Calculated properties

| Crystal | Space group | Functional | Result |
|---|---|---|---|
| CuP$_{3}$O$_{9}$ | P2$_{1}$2$_{1}$2$_{1}$ | DFT-r2SCAN | Cu magnetic moment 1.14 μ_B |
| VRu$_{3}$ | P6$_{3}$/mmc | DFT-r2SCAN | V magnetic moment 0.52 μ_B; Ru magnetic moment -0.10 μ_B |